Calculated properties

Formula & Space group & Method & Remark & Result \\
\hline
ordered Mg$_{0.5}$Hg$_{0.5}$GeAs$_{1.5}$P$_{0.5}$ & #1 & LDA & doubtful: it includes the strain energy of another functional's geometry & ΔE$_f$ -0.12 eV/atom \\
Pd$_2$Ni & #139 & BLYP & - & N(E) within ~0.2 eV of E$_F$ 1.395 states/eV per atom; average Fermi velocity 2.956 10⁵ m/s; spin polarization around the Fermi energy -68.38 %; maximum local spin moment 0.827 Bohr magnetons \\